{"compound": "Cd2Li3NbS8Zn2", "space_group": "P-4", "method": "hybrid DFT (HSE06)", "computed smallest direct gap [eV]": 2.24}
{"compound": "Zn16Sn15TeO48", "space_group": "R3", "method": "r²SCANh", "mean atomic volume [Å^3/atom]": 11.2}
{"compound": "AgCaO4RbSn", "space_group": "P21/m", "system": "(11-2)-oriented surface", "method": "DFT (r2SCAN)", "surface energy σ [J m-2]": 0.50}
{"compound": "In4PdRh3", "space_group": "I4/mmm", "method": "r²SCAN+rVV10", "mean atomic volume [Å^3/atom]": 16.5}
{"compound": "Ca6Mo5O24V", "space_group": "P-1", "method": "r²SCAN+U", "calculated density [g/cc]": 4.12, "signed distance to the hull of all other phases (positive above) [meV per atom]": 23}
{"compound": "RhSn", "space_group": "P6/mmm", "system": "(0001) surface", "method": "DFT (r2SCAN)", "surface energy σ [J m-2]": 1.29}
{"compound": "Ru2ScV", "space_group": "P4/mmm", "system": "(221)-oriented surface", "method": "DFT (r2SCAN)", "surface energy σ [J m-2]": 2.40}
{"compound": "O6Si2Sn", "space_group": "C2", "method": "DFT (r2SCAN)", "K0 [GPa]": 33}